DFT results

crystal	space group	method	remark	K<sub>0</sub> [GPa]
NbCo<sub>2</sub>Cu	Fm-3m	HSE03	doubtful: a missing or small moment may come from starting with too little spin, or none	226